Q: What does rev-vdW-DF2 give for a Pd atom occupying an Au lattice site in Au-Cu-Zn compound Au<sub>3</sub>Cu<sub>2</sub>Zn<sub>3</sub> (space group P-62m) (1 in 9) (remark: doubtful: it includes the strain energy of another functional's geometry)?
A: The substitution energy E<sub>sub</sub> is -0.50 eV.

Q: What does mBEEF give for a Sb atom occupying a Bi lattice site in La<sub>4</sub>GeBiTe<sub>2</sub> (space group P2/m) (1 in 4) (remark: doubtful: it includes the strain energy of another functional's geometry)?
A: The substitution energy E<sub>sub</sub> is -0.52 eV.

Task: estimate the r2SCAN+SOC result for a Sb atom occupying a Ge lattice site in ordered Ge<sub>0.125</sub>Si<sub>0.875</sub> (space group P-4m2) (1 in 4).
Answer: substitution energy E<sub>sub</sub> 1.05 eV

Task: estimate the r2SCAN+D3(BJ)-ATM result for a Cd atom occupying an In lattice site (site 2 of 4) in In<sub>4</sub>HgP<sub>4</sub>S (space group R3m) (1 in 16).
Answer: substitution energy E<sub>sub</sub> 1.27 eV

Task: estimate the hybrid DFT (HSE06) result for a Ni atom occupying a W lattice site (6-fold site) in tungsten arsenide (W<sub>2</sub>As<sub>3</sub>) (space group C2/m) (1 in 12) (remark: doubtful: it includes the strain energy of another functional's geometry).
Answer: substitution energy E<sub>sub</sub> 0.63 eV

Task: estimate the DFT (r2SCAN) result for an Ir atom occupying a Nb lattice site in indium niobium oxide (InNbO<sub>4</sub>) (space group P2/c) (1 in 4).
Answer: substitution energy E<sub>sub</sub> 8.34 eV

Task: estimate the DFT (r2SCAN) result for a Nb atom occupying a Ti lattice site (site 2 of 3) in Ti-In compound Ti<sub>5</sub>In<sub>6</sub> (space group C2/m) (1 in 15).
Answer: substitution energy E<sub>sub</sub> 0.69 eV

Task: estimate the DFT (r2SCAN) result for a F atom occupying an O lattice site in infinite-layer CuCaO<sub>2</sub> (1 in 16).
Answer: substitution energy E<sub>sub</sub> -1.37 eV

Task: estimate the DFT-PBEsol result for a Lu atom occupying a Gd lattice site (15-fold site) in gadolinium nickel arsenide (Gd<sub>2</sub>Ni<sub>12</sub>As<sub>7</sub>) (space group P-6) (1 in 4).
Answer: substitution energy E<sub>sub</sub> 0.35 eV

Q: What does DFT-PBEsol give for a C atom occupying a P lattice site in Mg<sub>3</sub>Rb<sub>2</sub>GeP<sub>4</sub> (space group C222) (1 in 16)?
A: The substitution energy E<sub>sub</sub> is 3.58 eV.

Task: estimate the optB88-vdW result for a Re atom occupying an Ir lattice site in A15 IrTi<sub>3</sub> (1 in 8) (remark: doubtful: it includes the strain energy of another functional's geometry).
Answer: substitution energy E<sub>sub</sub> 1.73 eV

Q: What does PET-OMat-S (machine-learned potential) give for a Se atom occupying a S lattice site in ZnCu<sub>2</sub>SiS<sub>2</sub>Te<sub>2</sub> (space group Fmm2) (1 in 8)?
A: The substitution energy E<sub>sub</sub> is 0.17 eV.

Task: estimate the SCAN+rVV10 result for Li substituting for Ge in A15 Nb3Ge (space group Pm-3n) (1 in 8) (remark: doubtful: it includes the strain energy of another functional's geometry).
Answer: substitution energy E<sub>sub</sub> 3.10 eV

Q: What does r2SCAN+D3(BJ) give for a Zn atom occupying a Ga lattice site (site 3 of 4) in Ga<sub>4</sub>In<sub>3</sub>PAs<sub>6</sub> (space group Cm) (1 in 12)?
A: The substitution energy E<sub>sub</sub> is 0.75 eV.

Task: estimate the hybrid DFT (HSE06) result for Cu substituting for Ni in TiTaNiAu (space group P4mm) (1 in 8) (remark: doubtful: it includes the strain energy of another functional's geometry).
Answer: substitution energy E<sub>sub</sub> 0.56 eV

Q: What does PET-MAD-S 1.6 (machine-learned potential) give for a Ge atom occupying a Sb lattice site (site 3 of 3) in AlGa<sub>6</sub>AsSb<sub>6</sub> (space group Imm2) (1 in 12)?
A: The substitution energy E<sub>sub</sub> is 0.57 eV.

Task: estimate the DFT (r2SCAN) result for an I atom occupying a Se lattice site (site 1 of 3) in La<sub>8</sub>As<sub>3</sub>Se<sub>5</sub> (space group R-3m) (1 in 10).
Answer: substitution energy E<sub>sub</sub> 2.11 eV

Task: estimate the PET-OMat-S (machine-learned potential) result for a Ru atom occupying a Si lattice site in hexagonal YSi<sub>2</sub> (1 in 16).
Answer: substitution energy E<sub>sub</sub> -1.64 eV

Q: What does DFT-PBEsol give for a Nb atom occupying a Ta lattice site (15-fold site) in Ta-Cr compound Ta<sub>4</sub>Cr<sub>3</sub> (space group Cmmm) (1 in 16)?
A: The substitution energy E<sub>sub</sub> is 0.15 eV.

Task: estimate the DFT (r2SCAN) result for a P atom occupying a N lattice site in a sheet of HfNAt (1 in 8) (remark: doubtful).
Answer: substitution energy E<sub>sub</sub> 3.22 eV

Q: What does r2SCAN+rVV10 give for a Ni atom occupying a Si lattice site in CdSiP<sub>2</sub> (space group I-42d) (1 in 8)?
A: The substitution energy E<sub>sub</sub> is 2.04 eV.

Task: estimate the DFT (r2SCAN) result for a Nb atom occupying a Ta lattice site (next to 2 Ir and 6 W) in Ta-W-Ir compound Ta<sub>4</sub>W<sub>3</sub>Ir (space group Pmmm) (1 in 16).
Answer: substitution energy E<sub>sub</sub> 0.18 eV

Q: What does rVV10 give for an I atom occupying a S lattice site (site 1 of 3) in MoTaS<sub>3</sub>Se (space group Cm) (1 in 18)?
A: The substitution energy E<sub>sub</sub> is 0.70 eV.

Task: estimate the rev-vdW-DF2 result for a Rb atom occupying a K lattice site in KGeTe<sub>3</sub> (space group P-1) (1 in 6) (remark: doubtful: it includes the strain energy of another functional's geometry).
Answer: substitution energy E<sub>sub</sub> -0.05 eV